formula  system  functional  result
gaseous W(OMe)3⁺  singlet, cation of: trimethoxotungsten  ωB97X-D3(BJ)  W(center)–O(ligand) distance 1.776 Å; θ_O-W-O 120 deg
first transition state for W-O bond cleavage by HF with H3O⁺ in the WO3 cluster model WO2(OH)-OWO2OH in water  3 further explicit waters, etchant at 1 mol/L, its parts already together, a path on which the metal first binds the new group; at this point: W-F forms and H transfer  B3LYP-D4/C-PCM  d(W–O) for the bond to the leaving group 1.934 Å; imaginary frequency magnitude 92 cm-1; d(W–F) of the forming bond 3.090 Å; ∠(incoming group···central atom–leaving group) 76 deg
gaseous WO(NH2)4  -  PBE0-D3(BJ)  coordination bond length W-O, central atom to ligand 1.698 Å; shortest W-N bond in the coordination sphere of the central atom 1.969 Å; longest W–N coordination distance at the W center 1.983 Å; intrinsic atomic orbital (IAO) charge of the central W atom 1.82 e; Bader charge of the central W atom 2.89 e
third transition state in the aqueous cleavage of the W-O bond of WO2(OH)-OWO2OH (a cluster model of WO3) by HF with H3O⁺  3 further explicit waters, etchant at 1 mol/L, its parts already together, a path on which the metal first binds the new group; at this point: W-O breaks  B3LYP-D4/C-PCM  d(W–O) for the bond to the leaving group 3.169 Å; imaginary frequency magnitude 49 cm-1
second transition state in the aqueous cleavage of the W-O bond of WO2(OH)-OWO2OH (a cluster model of WO3) by two HF  3 further explicit waters, etchant at 1 mol/L, its parts already together, a path on which the metal first binds the new group; at this point: 3 H transfers  B3LYP-D4/C-PCM  d(W–O) for the bond to the leaving group 2.246 Å; imaginary frequency magnitude 431 cm-1
gaseous WOCl4(NHMe2)  name: tetrachloro(dimethylamine)oxotungsten  ωB97X-D3(BJ)  W-O internuclear distance 1.670 Å; shortest W–Cl bond length (central atom to ligand) 2.297 Å; longest W–Cl distance from the central atom to a ligand 2.315 Å; W-N internuclear distance 2.467 Å; minimum bond angle θ(Cl–W–Cl) 89 deg; θ_max(Cl–W–Cl) 164 deg
protonolysis reaction WCl5 + CH3CH(CH3)OH → W(CH3CH(CH3)O)Cl4 + HCl in the gas phase  -  ωB97X-D3(BJ)  length of the newly formed W–O bond in the first product 1.78 Å; Mayer bond order (MBO) of the newly formed W–O bond in the first product 1.34; Hirshfeld atomic charge of tungsten in product 1 0.57 e; new H–Cl bond length in the second product 1.28 Å; Mayer bond order between the newly bonded H and Cl atoms in the second product 0.99
gaseous WOS2⁺  doublet, rearranged, cation of: oxodisulfidotungsten  ωB97X-D3(BJ)  W-O internuclear distance 1.658 Å; shortest W–S interatomic distance 2.242 Å
gaseous WO2Me⁻  singlet, anion of: methyldioxotungsten  ωB97X-D3(BJ)  W(center)–O(ligand) distance 1.736 Å; W-C internuclear distance 2.147 Å; minimum C-W-O angle 119 deg; largest C–W–O bond angle 120 deg; θ_O-W-O 118 deg
gaseous WOCl4⁺  doublet, cation of: tetrachlorooxotungsten  ωB97X-D3(BJ)  W-O internuclear distance 1.649 Å; shortest W–Cl bond length (central atom to ligand) 2.198 Å; longest W–Cl distance from the central atom to a ligand 2.378 Å; minimum bond angle θ(Cl–W–Cl) 64 deg; θ_max(Cl–W–Cl) 144 deg; minimum Cl-W-O angle 104 deg
gaseous WOBr4  -  PBE0-D3(BJ)  coordination bond length W-O, central atom to ligand 1.661 Å; coordination bond length W-Br, central atom to ligand 2.441 Å; intrinsic atomic orbital (IAO) charge of the central W atom 1.38 e; Bader charge of the central W atom 2.41 e
transition state of the gas-phase oxygen transfer WO2Cl2 + CO → WOCl2 + CO2  singlet-state reaction  ωB97X-D3(BJ)  d(W–O) of the breaking bond 1.83 Å; Mayer bond index of the breaking W···O bond 1.35; bond-forming C···O distance 1.65 Å; Mayer bond index for the forming C-O bond 0.47
gaseous WOCl3⁻  triplet, anion of: trichlorooxotungsten  ωB97X-D3(BJ)  W-O internuclear distance 1.700 Å; shortest W–Cl bond length (central atom to ligand) 2.351 Å; longest W–Cl distance from the central atom to a ligand 2.383 Å; minimum bond angle θ(Cl–W–Cl) 95 deg; θ_max(Cl–W–Cl) 124 deg; minimum Cl-W-O angle 111 deg